| Crystal | Space group | System | Method | Calculated band gap [eV] |
|---|---|---|---|---|
| Mn2Ga5 | P4/mbm | - | r2SCAN | 0.00 |
| TiNb2Si2C5 | P3m1 | on the lattice of ZrNb2Si2C5 | LDA | 0.00 |
| La3Au2 | R-3c | - | HSE06 | 0.00 |
| PtPd6Au | P4/mmm | - | LDA | 0.00 |